DFT results

Calculations on Ge6SSe3Te2 (P3m1) (+2% biaxial strain in the (0001) plane) with PBEsol (remark: doubtful: the gap is so narrow that the bands may be inverted) yield an orientationally averaged effective hole mass (harmonic average) of 0.132 mₑ.